Al2O3(0001) (α phase, clean surface), surface Al atom (bonded to 3 O, and to N of the adsorbate; 0.4 Å above the adsorbate-free surface's top heavy atom) beside reacted trisilylamine (split into H8NSi3 (on Al and O) and H (on Al)), coverage 0.73 per nm² by PBEsol ΔSCF on r2SCAN+rVV10 geometries (remark: its lab check passed, but had no case like this; other products may be lower) => binding energy offset of the aluminum 2p3/2 photoemission peak from the substrate's own peak -0.08 eV